DFT results

r²SCAN+rVV10 run on unsaturated bond on a Ge atom bonded to three O atoms, close to the interface of GeO2 on Ge(001), 3.7 Å into the amorphous GeO2 from interface 2, total charge 0, reaction: Ge• + H2O → Ge-OH + H (remark: one path at one site in one model; the released atom ends up bonded, not free; the reactants have a lower arrangement; not checked against measurements) finished: energy of the reaction-path starting point relative to the neutral dangling bond and H2O at infinite separation = -0.57 eV
LC-ωPBE run on trivalent silicon center bonded to two Si and one O near the interface of (001) silicon with a SiO2 interlayer capped by HfO2 (model 2), 0.5 Å into the Si from interface 1, the upper (001) face of Si against SiO2, total charge 0, reaction: Si• + H2O → Si-OH + H (remark: one path at one site in one model; the released atom ends up bonded, not free; not checked against measurements) finished: energy of the reaction-path starting point relative to the neutral dangling bond and H2O at infinite separation = -0.12 eV, relative energy of the transition state (zero: separated neutral dangling bond and H2O gas molecule) = 0.44 eV, energy of the reaction-path end point relative to the neutral dangling bond and H2O at infinite separation = -1.90 eV